Calculated properties

Task: estimate the EAM (force field) result for PtCo5Al2 [R-3m].
Answer: incompressibility 186 GPa

Q: What does PBE+D3(BJ) give for InGaSe₂ [P6₃mc] ((0001) plane strained biaxially by -1.5%)?
A: The average volume per atom is 26.2 Å3/atom.

Task: estimate the PBE+D3(BJ) result for Mo₂V₂S₇Te [P3m1] ((0001) plane strained biaxially by +2%).
Answer: (0001) out-of-plane strain -1.264 %

Task: estimate the r2SCAN+rVV10 result for Ru4Ir [P-3m1] (-1.5% uniaxial strain along [0001]).
Answer: near-Fermi-level density of states (DOS, window half-width ≈ 0.2 eV) 0.754 states/eV per atom, E_strained − E_unstrained 6.352 meV/atom and uniaxial stress σ (positive in tension) -9.889 GPa

Q: What does SevenNet-l3i5 (machine-learned potential) give for Mg₅ZnS₆ [R3]?
A: The formation enthalpy is -1.32 eV atom⁻¹.

Q: What does DFT (LDA) give for berlinite (AlPO₄) (+3% strain along the [112̄0] axis, no transverse cell relaxation)?
A: The conduction-band effective mass is 0.51 m₀.

Q: What does DFT (r2SCAN) give for Ba₂ScTaO₆ [P4/mmm] (remark: doubtful: it includes the strain energy of another functional's geometry)?
A: The formation enthalpy is -3.44 eV atom⁻¹.

Task: estimate the MACE-MPA-0 (machine-learned potential) result for SrB₆ [Pm3̄m] (in the unit cell of LaB₆).
Answer: Hill-averaged shear modulus GH 90.54 GPa, Hill-averaged Young's modulus 228.9 GPa, elastic stiffness c11 366.0 GPa, elastic stiffness c12 59.44 GPa and elastic stiffness c44 62.73 GPa

Q: What does PET-MAD-S 1.6 (machine-learned potential) give for Hf₂S₃O [P2₁] ((100) plane strained biaxially by -1.6%)?
A: The E_strained − E_unstrained is 4.653 meV/atom and the half-trace of the in-plane stress tensor (compression negative) is -2.530 GPa.

Q: What does DFT (PBEsol) give for CuMnO₂ [P1̄] ((100) plane strained biaxially by +1.2%)?
A: The net magnetization is 0.00 μB/atom.

Task: estimate the DFT (r2SCAN) result for a 2D sheet of GaTeCl.
Answer: formation enthalpy -0.85 eV atom⁻¹

Q: What does DFT (LDA) give for Ga [R3̄m]?
A: The near-Fermi-level density of states (DOS, window half-width ≈ 0.4 eV) is 0.280 states/eV per atom.

Q: What does r2SCAN+rVV10 give for WB₄ [Immm]?
A: The near-Fermi-level density of states (DOS, window half-width ≈ 0.4 eV) is 0.087 states/eV per atom.

Q: What does DFT (PBEsol) give for NbTiSiGe [Pmmm]?
A: The lowest q = 0 optical phonon frequency ν_opt (minus sign if imaginary) is -30.73 cm-1.

Q: What does DFT (PBE) give for BaMn₂Sb₂ [I4/mmm] (under uniaxial strain of -1.2% in the [110] direction) (remark: not the ground state)?
A: The net magnetization is 1.47 μB/atom.

Task: estimate the PET-OMat-S (machine-learned potential) result for Sr2AgAuAs2 [P-6m2] (remark: without LO-TO splitting).
Answer: top zone-centre optical mode 170 cm-1